First-principles data

Li$_{2}$ZrN$_{2}$ (P-3m1, no. 164)
functional: r²SCAN
net magnetization: 0.00 μB per atom

S$_{4}$N$_{2}$ (P4$_{2}$nm, no. 102)
functional: r²SCAN+rVV10
net magnetization: 0.00 μB per atom

LaPN2 (C2/c)
functional: r²SCAN
net magnetization: 0.00 μB per atom

CdTi$_{8}$Sn$_{7}$F$_{48}$ (Fm-3m, no. 225)
functional: PBE0
net magnetization: 0.00 μB per atom

Ce3Rh7Sb4 (C2/m)
functional: r²SCAN
remark: the magnetic order is undecided
net magnetization: 0.08 μB per atom

PbNb$_{2}$O$_{6}$ (Pnma, no. 62)
functional: r²SCAN
net magnetization: 0.00 μB per atom

Sc7SbSe5 (Cmcm)
functional: r²SCAN+rVV10
remark: the magnetic order is undecided
net magnetization: 0.07 μB per atom

ThTe3 (Cmcm)
functional: r²SCAN+rVV10
net magnetization: 0.00 μB per atom